A neutral O interstitial defect (O_i) in NiPt7 in Fm-3m, No. 225 (32-atom supercell, elemental reference states) was studied in BLYP (remark: doubtful: it includes the strain energy of another functional's geometry), where its formation energy equals 2.10 eV.
Within r2SCAN+SOC, a neutral Li interstitial defect (Li_i) in MoW2ZrS8 in Cm, No. 8 (24-atom supercell, elemental reference states) (remark: doubtful: it includes the strain energy of another functional's geometry) is found to have a formation energy of -2.26 eV.
Neutral antisite Si on the Ge sublattice (Si_Ge) (site 3 of 3) in ordered Si0.5Ge0.3Sn0.2 in Imm2, No. 44 (30-atom supercell, elemental reference states) was studied in rMS-RPBEl (remark: doubtful: it includes the strain energy of another functional's geometry), where its formation energy equals 0.03 eV.
A neutral Te vacancy defect (Vac_Te) (site 2 of 6) in Zn3HgCd2Te6 in Pm, No. 6 (24-atom supercell, elemental reference states) was studied in hybrid DFT (HSE06) (remark: doubtful: it includes the strain energy of another functional's geometry), where its formation energy equals 2.83 eV.